First-principles data

SnTiBa₂O₆ (#225) | DFT (PBEsol) | calculated band gap 3.0 eV
CdF₂, (111) thin film, thickness ≈ 10 Å, H substituted for the outermost F | HSE06@PBE | calculated band gap 3.3 eV